DFT results

crystal, space group, theory, remark, highest phonon wavenumber at q = 0 (without LO–TO splitting) [cm^-1]
LiCdPdSn, F-43m, DFT (PBEsol), without LO-TO splitting, 312